[r²SCAN+rVV10] RuAl(110) (clean surface), W atom (bonded to 6 Cl) of intact adsorbed WCl6, areal coverage of 1.00 per square nanometer (remark: at best metastable, as a reacted form is lower): distance from W to its nearest bonded Cl neighbour = 2.26 Å, maximum bond distance r_max(W–Cl) = 2.51 Å, vertical distance above the highest heavy atom of the adsorbate-free surface = 3.8 Å